Relaxed structures from a DFT study of interstitial Ag at the Zn core of the 30° Shockley partial in ZnS (F-43m)

They can include metastable forms and reference structures, such as a clean host or a free molecule. Learned potentials proposed many of the starting structures, and made any amorphous part.

The defect in the dipole's cell (AgS288Zn288, charge -3), relaxed in r2SCAN:
577
Lattice="20.4859 -18.6917 0.9476 19.2474 18.6917 -1.1336 0 0 15.2456" pbc="T T T"
S 10.453 8.926 -0.541
S 23.703 8.962 -0.455
Zn 25.896 9.763 -0.54
S 25.887 12.078 -0.49
S 21.54 5.844 -0.391
Zn 17.109 6.58 -0.371
Zn 23.732 6.632 -0.449
S 17.098 8.923 -0.392
Zn 12.665 9.691 -0.446
Zn 19.3 9.708 -0.396
S 12.694 12.039 -0.43
S 19.314 12.045 -0.364
Zn 14.905 12.81 -0.367
Zn 21.517 12.842 -0.399
S 21.555 15.175 -0.325
Zn 17.183 15.943 -0.282
Zn 12.984 0.331 -0.029
Zn 17.529 -2.724 0.074
Zn 24.19 -2.701 0.101
S 15.36 -3.52 0.159
Zn 28.744 -5.79 0.332
S 28.747 -3.448 0.272
S 13.249 -6.658 0.359
Zn 11.025 -2.732 0.387
Zn 8.848 -5.841 0.556
S 8.83 -3.541 0.641
Zn 30.97 -2.67 0.617
S 35.46 -3.543 0.655
Zn 4.515 -2.705 0.75
S 37.805 -0.408 0.773
Zn 35.628 0.387 0.824
S 4.591 -0.371 0.858
S 31.106 -0.346 0.936
Zn 2.433 0.417 0.929
Zn 9.136 0.311 0.969
S 35.763 2.72 1.002
Zn 4.839 3.527 1.102
S 9.324 2.679 1.224
Zn 31.4 3.569 1.152
S 31.438 5.893 1.195
S 29.221 2.87 1.307
Zn 7.125 6.611 1.257
Zn 27.013 6.69 1.328
S 27.207 -0.456 1.413
S 11.559 5.767 1.418
S 24.843 5.858 1.442
S 26.999 9.006 1.354
Zn 24.808 12.866 1.431
Zn 11.572 3.381 1.463
Zn 24.916 3.514 1.516
S 18.236 5.825 1.54
Zn 13.764 6.553 1.495
Zn 20.435 6.603 1.524
S 13.774 8.909 1.465
S 20.408 8.941 1.508
Zn 15.98 9.69 1.511
Zn 22.608 9.731 1.464
S 16.007 12.033 1.539
S 22.606 12.062 1.5
Zn 18.212 12.823 1.546
S 16.111 2.711 1.598
S 22.722 2.739 1.582
Zn 18.304 3.484 1.617
S 18.267 15.16 1.619
Zn 20.474 15.964 1.59
Zn 22.829 0.402 1.729
S 20.643 -0.391 1.765
Zn 16.3 0.376 1.808
S 14.151 -0.41 1.881
S 23.093 -15.937 2.038
S 18.636 -3.51 1.986
S 25.305 -3.499 2.027
Zn 20.817 -2.712 1.951
Zn 29.161 0.619 2.049
Zn 18.707 -15.171 2.076
S 18.769 -12.838 2.138
S 25.38 -12.82 2.122
Zn 20.971 -12.049 2.109
S 20.986 -9.716 2.124
Zn 23.193 -8.936 2.13
S 16.537 -6.621 2.148
S 23.174 -6.604 2.09
Zn 18.726 -5.833 2.087
Zn 25.385 -5.82 2.13
Zn 14.246 -2.728 2.066
Zn 27.505 -2.645 2.128
Zn 14.388 -12.054 2.228
S 27.626 -9.726 2.196
Zn 16.571 -8.943 2.173
S 14.383 -9.736 2.257
Zn 29.836 -8.945 2.298
S 29.848 -6.589 2.265
Zn 12.148 -5.872 2.273
S 12.11 -3.583 2.258
Zn 9.962 -8.94 2.397
S 9.944 -6.63 2.445
Zn 32.07 -5.85 2.415
S 32.147 -3.513 2.478
S 5.576 -3.505 2.642
Zn 7.79 -2.694 2.569
Zn 34.364 -2.748 2.565
S 34.561 -0.416 2.717
Zn 38.889 0.398 2.692
S 1.332 -0.388 2.824
S 7.833 -0.386 2.753
Zn 5.707 0.413 2.768
Zn 32.385 0.385 2.783
Zn 34.675 3.513 2.916
S 32.497 2.734 3.013
S 5.933 2.752 3.008
Zn 8.202 3.447 3.115
Zn 30.349 6.679 3.117
Zn 28.175 3.7 3.232
S 8.221 5.815 3.17
S 28.133 6.002 3.227
Zn 10.445 6.561 3.306
S 10.454 8.926 3.263
Zn 25.9 9.756 3.281
S 25.889 12.074 3.326
S 12.758 2.672 3.409
S 26.063 2.743 3.364
S 14.905 5.808 3.41
S 21.551 5.833 3.426
Zn 17.107 6.583 3.439
Zn 23.749 6.614 3.365
S 17.095 8.926 3.418
S 23.709 8.949 3.361
Zn 12.664 9.696 3.363
Zn 19.299 9.711 3.415
S 12.69 12.043 3.378
S 19.311 12.048 3.447
Zn 14.901 12.816 3.444
Zn 21.515 12.844 3.413
S 19.437 2.718 3.531
Zn 14.95 3.457 3.484
Zn 21.633 3.492 3.501
S 21.552 15.176 3.485
Zn 17.175 15.947 3.533
S 23.827 -0.424 3.611
Zn 26.92 0.508 3.555
S 10.925 -0.539 3.701
S 17.422 -0.395 3.727
Zn 19.602 0.382 3.697
Zn 24.029 -2.755 3.85
Zn 12.984 0.332 3.784
Zn 22 -15.16 3.948
S 21.87 -3.552 3.875
Zn 17.54 -2.721 3.895
S 19.791 -15.957 3.975
S 22.07 -12.823 4.011
Zn 24.286 -12.041 4.027
S 24.311 -9.7 4.039
Zn 19.868 -8.954 4.031
S 19.827 -6.631 3.996
S 26.543 -6.572 4.042
Zn 22.03 -5.866 3.99
S 15.369 -3.514 3.976
S 15.483 -12.848 4.118
Zn 17.673 -12.06 4.051
S 17.672 -9.733 4.073
Zn 26.529 -8.918 4.091
Zn 15.43 -5.831 4.058
S 28.811 -3.363 4.06
Zn 13.282 -8.954 4.173
S 13.256 -6.647 4.172
Zn 28.749 -5.722 4.153
Zn 11.026 -2.732 4.2
S 11.079 -9.696 4.289
Zn 8.849 -5.842 4.37
Zn 31.066 -2.679 4.384
S 8.831 -3.542 4.454
S 35.451 -3.538 4.475
Zn 29.275 0.663 4.475
Zn 4.513 -2.706 4.561
S 37.804 -0.406 4.592
S 4.587 -0.371 4.667
S 31.402 -0.389 4.717
Zn 2.427 0.416 4.738
Zn 35.62 0.383 4.651
Zn 9.134 0.31 4.781
S 35.755 2.718 4.816
Zn 4.836 3.526 4.913
Zn 31.472 3.598 4.942
Ag 25.961 -1.224 4.991
S 9.322 2.679 5.035
S 31.47 5.92 5.002
S 29.292 2.979 5.115
Zn 7.124 6.61 5.067
S 11.557 5.767 5.227
Zn 27.02 6.674 5.162
S 27.001 8.995 5.181
Zn 24.806 12.865 5.243
Zn 11.57 3.381 5.272
Zn 24.956 3.461 5.273
S 18.236 5.826 5.349
S 24.856 5.822 5.255
Zn 13.762 6.554 5.303
Zn 20.436 6.602 5.328
S 13.772 8.909 5.274
S 20.407 8.94 5.317
Zn 15.977 9.692 5.32
Zn 22.608 9.728 5.271
S 16.004 12.035 5.349
S 22.605 12.059 5.31
S 16.111 2.713 5.408
S 22.75 2.714 5.401
Zn 18.305 3.485 5.421
Zn 18.21 12.824 5.356
S 18.264 15.161 5.432
Zn 20.472 15.965 5.401
Zn 22.888 0.366 5.53
S 20.688 -0.394 5.631
Zn 16.303 0.377 5.618
S 14.154 -0.409 5.693
S 23.09 -15.938 5.85
S 18.65 -3.506 5.814
S 25.218 -3.54 5.823
Zn 20.838 -2.718 5.793
Zn 18.701 -15.176 5.888
S 25.378 -12.822 5.935
Zn 20.968 -12.055 5.922
S 20.979 -9.724 5.937
Zn 23.185 -8.946 5.941
S 23.164 -6.62 5.9
Zn 18.732 -5.829 5.902
Zn 25.384 -5.839 5.93
Zn 14.247 -2.728 5.879
S 18.766 -12.842 5.952
Zn 14.414 -12.037 6.037
S 27.623 -9.727 6.007
Zn 16.581 -8.934 5.985
S 16.543 -6.614 5.963
Zn 27.983 -2.353 6.017
S 14.394 -9.722 6.07
Zn 29.836 -8.954 6.1
S 29.852 -6.598 6.061
Zn 12.148 -5.873 6.086
S 12.112 -3.583 6.071
Zn 9.962 -8.944 6.211
Zn 32.072 -5.855 6.231
S 9.944 -6.633 6.26
S 32.135 -3.52 6.319
Zn 7.788 -2.695 6.38
Zn 34.353 -2.748 6.391
S 5.575 -3.506 6.453
Zn 38.889 0.397 6.508
S 1.332 -0.388 6.637
S 7.83 -0.387 6.564
S 34.571 -0.417 6.57
S 28.523 -0.116 6.553
Zn 5.704 0.412 6.578
Zn 32.387 0.389 6.661
Zn 34.684 3.51 6.738
S 32.501 2.729 6.842
S 5.931 2.751 6.819
Zn 8.2 3.445 6.926
Zn 30.336 6.652 6.916
Zn 28.178 3.593 7.032
S 8.219 5.813 6.981
S 28.133 5.921 7.056
Zn 10.444 6.558 7.116
S 10.452 8.922 7.073
Zn 25.897 9.756 7.093
S 25.887 12.073 7.139
S 12.755 2.672 7.219
S 26.039 2.703 7.198
S 14.902 5.809 7.219
S 21.55 5.833 7.232
Zn 17.104 6.585 7.246
Zn 23.749 6.606 7.155
S 17.093 8.927 7.227
S 23.708 8.943 7.168
Zn 12.663 9.689 7.175
Zn 19.296 9.711 7.222
S 12.692 12.036 7.193
Zn 21.513 12.844 7.221
Zn 26.348 0.345 7.282
S 19.435 2.724 7.338
Zn 14.947 3.459 7.291
Zn 21.632 3.494 7.285
S 19.309 12.049 7.257
Zn 14.902 12.811 7.259
S 21.55 15.177 7.296
Zn 17.177 15.944 7.349
S 10.922 -0.541 7.509
S 17.419 -0.394 7.542
S 24.086 -0.387 7.466
Zn 19.588 0.391 7.51
Zn 12.981 0.332 7.591
S 21.964 -3.49 7.715
Zn 17.54 -2.721 7.712
Zn 24.18 -2.733 7.709
S 19.789 -15.957 7.789
Zn 21.998 -15.162 7.76
S 22.067 -12.825 7.825
Zn 24.282 -12.047 7.841
Zn 19.879 -8.935 7.843
S 19.853 -6.606 7.809
Zn 22.056 -5.819 7.793
S 15.37 -3.516 7.791
S 15.487 -12.849 7.934
Zn 17.678 -12.054 7.866
S 17.682 -9.724 7.886
S 24.304 -9.707 7.851
Zn 26.522 -8.935 7.906
S 26.527 -6.592 7.858
Zn 15.427 -5.834 7.871
S 28.816 -3.48 7.947
Zn 13.275 -8.964 7.984
S 13.254 -6.655 7.985
Zn 28.746 -5.817 7.961
Zn 11.025 -2.733 8.011
S 11.073 -9.719 8.102
Zn 8.847 -5.844 8.181
S 8.83 -3.543 8.265
S 35.452 -3.542 8.295
Zn 31.038 -2.747 8.25
Zn 4.512 -2.705 8.371
S 37.813 -0.409 8.416
S 4.586 -0.371 8.479
Zn 35.636 0.383 8.485
S 31.374 -0.431 8.607
Zn 9.133 0.309 8.591
Zn 2.426 0.416 8.552
Zn 29.29 0.522 8.605
S 35.763 2.719 8.639
Zn 4.835 3.524 8.725
S 9.321 2.678 8.846
Zn 31.442 3.558 8.753
S 31.442 5.877 8.814
S 29.262 2.812 8.946
Zn 7.123 6.604 8.881
S 11.556 5.765 9.038
Zn 27.021 6.668 8.959
S 27.001 8.985 8.989
Zn 11.569 3.38 9.083
Zn 24.92 3.494 9.078
S 24.848 5.836 9.063
Zn 13.761 6.553 9.115
Zn 20.431 6.604 9.131
S 13.771 8.908 9.088
S 20.404 8.941 9.124
Zn 15.977 9.689 9.132
Zn 22.604 9.729 9.074
S 22.604 12.06 9.117
Zn 24.804 12.867 9.053
S 16.105 2.715 9.216
S 22.735 2.72 9.203
Zn 18.296 3.491 9.224
S 18.231 5.83 9.157
S 16.005 12.032 9.164
Zn 18.211 12.822 9.169
S 18.266 15.159 9.247
Zn 20.473 15.964 9.213
Zn 22.926 0.388 9.339
S 20.73 -0.386 9.413
Zn 16.291 0.38 9.425
S 14.145 -0.41 9.502
S 27.335 -0.387 9.519
S 18.665 -3.499 9.626
S 25.356 -3.482 9.648
Zn 20.853 -2.715 9.604
S 23.089 -15.939 9.662
Zn 18.708 -15.17 9.704
S 25.377 -12.824 9.748
Zn 20.972 -12.044 9.733
S 20.988 -9.709 9.748
S 23.183 -6.59 9.71
Zn 18.737 -5.826 9.711
Zn 25.396 -5.811 9.747
Zn 14.244 -2.729 9.69
S 18.771 -12.836 9.766
Zn 14.393 -12.059 9.845
S 27.622 -9.734 9.822
Zn 16.574 -8.94 9.795
Zn 23.195 -8.925 9.75
S 16.547 -6.617 9.773
Zn 27.575 -2.674 9.752
S 14.385 -9.739 9.88
Zn 29.839 -8.976 9.921
S 29.857 -6.626 9.887
Zn 12.146 -5.876 9.897
S 12.109 -3.586 9.882
Zn 9.96 -8.949 10.018
S 9.943 -6.639 10.07
Zn 32.076 -5.883 10.052
S 32.145 -3.544 10.159
Zn 34.362 -2.761 10.214
Zn 7.787 -2.694 10.19
S 5.574 -3.505 10.263
Zn 38.893 0.399 10.33
S 7.83 -0.387 10.374
S 34.557 -0.423 10.398
Zn 5.704 0.413 10.388
S 1.334 -0.388 10.453
Zn 32.405 0.418 10.5
S 5.932 2.751 10.63
Zn 34.691 3.517 10.553
S 32.496 2.741 10.662
Zn 8.201 3.443 10.738
Zn 30.333 6.648 10.729
Zn 28.131 3.581 10.828
S 8.221 5.811 10.794
S 28.131 5.897 10.854
Zn 10.447 6.551 10.931
S 10.457 8.914 10.892
Zn 25.895 9.757 10.899
S 25.885 12.073 10.947
S 12.754 2.673 11.03
S 25.985 2.75 11.032
S 14.902 5.808 11.031
S 21.541 5.837 11.038
Zn 23.733 6.624 10.961
S 17.094 8.925 11.039
S 23.703 8.955 10.975
Zn 12.666 9.685 10.993
Zn 19.297 9.709 11.033
S 12.695 12.032 11.018
Zn 21.515 12.843 11.032
S 19.422 2.724 11.14
Zn 14.945 3.459 11.102
Zn 21.611 3.502 11.094
Zn 17.104 6.583 11.058
S 19.312 12.046 11.067
Zn 14.905 12.807 11.074
S 21.555 15.175 11.106
Zn 17.179 15.942 11.164
S 10.918 -0.542 11.319
S 17.418 -0.395 11.337
S 23.972 -0.393 11.3
Zn 19.589 0.393 11.288
Zn 26.122 0.427 11.255
Zn 12.975 0.332 11.401
S 21.995 -3.491 11.517
Zn 17.541 -2.721 11.52
Zn 24.207 -2.719 11.524
S 19.792 -15.956 11.605
Zn 22.001 -15.158 11.572
S 22.068 -12.82 11.636
S 19.857 -6.603 11.62
Zn 22.059 -5.821 11.609
S 15.37 -3.517 11.599
S 15.48 -12.846 11.746
Zn 17.674 -12.052 11.676
Zn 24.283 -12.041 11.651
S 17.681 -9.722 11.697
S 24.304 -9.699 11.662
Zn 19.879 -8.933 11.654
Zn 26.522 -8.931 11.717
S 26.525 -6.584 11.672
Zn 15.428 -5.836 11.681
S 28.759 -3.452 11.703
Zn 13.273 -8.969 11.793
S 13.253 -6.659 11.794
Zn 28.743 -5.806 11.768
Zn 11.021 -2.734 11.821
S 11.069 -9.726 11.911
Zn 8.846 -5.845 11.991
Zn 30.988 -2.76 12.04
S 8.827 -3.544 12.075
S 35.454 -3.545 12.116
Zn 4.514 -2.704 12.182
S 37.801 -0.409 12.231
S 4.592 -0.371 12.291
Zn 35.625 0.386 12.311
S 31.198 -0.403 12.352
Zn 9.132 0.31 12.402
Zn 2.434 0.418 12.362
S 35.759 2.72 12.452
Zn 4.839 3.527 12.535
Zn 31.452 3.575 12.579
S 31.434 5.887 12.629
Zn 29.225 0.611 12.73
S 9.323 2.678 12.659
Zn 7.125 6.607 12.691
S 29.241 2.862 12.751
Zn 27.018 6.668 12.764
S 27 8.986 12.791
Zn 11.571 3.379 12.899
Zn 24.869 3.553 12.914
S 11.558 5.764 12.855
S 24.831 5.876 12.874
Zn 13.764 6.549 12.931
Zn 20.43 6.606 12.947
S 13.776 8.903 12.903
S 20.404 8.942 12.937
Zn 15.982 9.685 12.946
Zn 22.603 9.732 12.89
S 22.604 12.062 12.93
Zn 24.804 12.869 12.863
S 16.104 2.714 13.026
S 22.702 2.734 13.014
Zn 18.296 3.489 13.039
S 18.231 5.828 12.968
S 16.011 12.027 12.975
Zn 18.216 12.818 12.98
Zn 20.481 15.962 13.024
S 27.28 -0.397 13.145
S 18.275 15.155 13.054
S 20.664 -0.395 13.214
Zn 16.288 0.379 13.225
Zn 22.828 0.402 13.162
S 14.143 -0.411 13.308
S 18.666 -3.504 13.43
Zn 20.857 -2.72 13.405
S 23.093 -15.937 13.472
Zn 18.707 -15.168 13.517
Zn 20.971 -12.043 13.545
S 23.183 -6.588 13.525
Zn 18.735 -5.829 13.523
S 25.35 -3.473 13.466
Zn 14.239 -2.729 13.497
S 18.768 -12.835 13.576
S 25.379 -12.821 13.556
S 20.988 -9.708 13.559
S 27.624 -9.73 13.631
Zn 16.573 -8.941 13.607
Zn 23.195 -8.924 13.564
S 16.545 -6.618 13.584
Zn 25.395 -5.812 13.567
Zn 27.575 -2.72 13.573
Zn 14.39 -12.054 13.661
S 14.383 -9.737 13.692
Zn 29.84 -8.967 13.73
S 29.853 -6.613 13.692
Zn 12.145 -5.877 13.706
S 12.105 -3.587 13.691
Zn 9.96 -8.949 13.829
S 9.941 -6.639 13.879
Zn 32.068 -5.855 13.862
S 32.106 -3.508 13.958
Zn 34.335 -2.752 14.016
Zn 7.788 -2.694 14.002
S 5.574 -3.503 14.075
Zn 38.905 0.4 14.131
S 7.833 -0.386 14.188
S 34.475 -0.41 14.184
Zn 5.707 0.414 14.202
S 1.342 -0.39 14.26
Zn 32.294 0.407 14.33
S 5.933 2.753 14.442
Zn 34.671 3.515 14.363
S 32.477 2.739 14.473
Zn 8.203 3.446 14.55
S 8.221 5.815 14.605
Zn 30.327 6.656 14.554
Zn 28.12 3.602 14.692
S 28.121 5.92 14.659
Zn 10.446 6.561 14.744
S 12.758 2.671 14.844
S 25.968 2.774 14.807
S 14.906 5.805 14.846
Zn 26.056 0.464 14.941
Zn 14.951 3.456 14.919
Zn 21.609 3.51 14.928
S 19.42 2.727 14.955
S 10.924 -0.54 15.133
S 17.392 -0.399 15.146
S 23.917 -0.385 15.064
Zn 19.555 0.394 15.106
S 21.981 -3.492 15.324
S 19.797 -15.955 15.411
Zn 22.005 -15.158 15.382
S 22.07 -12.821 15.445
S 19.853 -6.606 15.432
Zn 22.054 -5.821 15.425
Zn 17.67 -12.055 15.488
Zn 24.285 -12.043 15.461
S 17.679 -9.725 15.508
S 24.306 -9.702 15.471
Zn 19.877 -8.936 15.466
Zn 26.523 -8.931 15.526
S 26.527 -6.587 15.482
Zn 15.423 -5.837 15.49
S 15.475 -12.848 15.556
Zn 13.272 -8.967 15.607
S 11.067 -9.719 15.722
